Calculated properties

Crystal & System & Theory & Remark & Result \\
\hline
SiO2 glass of ordinary density modelled by the bond-switching method & one He atom, transition state at a single cell's bottleneck: centre to nearest atom of the empty glass 2.53 Å, ring composition 11 Si and 11 O, shortest guest–glass separation He···O 2.57 Å & r2SCAN+rVV10 & the glass is a bond-switching model & harmonic wavenumber of the guest with the glass held still (highest mode) 290 cm-1; harmonic wavenumber of the guest with the glass held still (2nd highest mode) 100 cm-1 \\
organosilicate glass (SiCOH) with CH3/Si = 2/3 (Si27C18O45H54 model) & one NO molecule, at the TS, bottleneck of one cell, d(center–nearest atom) = 1.58 Å in the unperturbed host, guest–host d_min = 2.47 Å for O···H & r2SCAN+rVV10 & the glass is a bond-switching model; the search can miss sites where the gas takes an electron or reacts & harmonic wavenumber of the guest with the glass held still (highest mode) 1980 cm-1; harmonic wavenumber of the guest with the glass held still (2nd highest mode) 150 cm-1; harmonic wavenumber of the guest with the glass held still (3rd highest mode) 130 cm-1; harmonic wavenumber of the guest with the glass held still (4th highest mode) 100 cm-1; harmonic wavenumber of the guest with the glass held still (5th highest mode) 90 cm-1 \\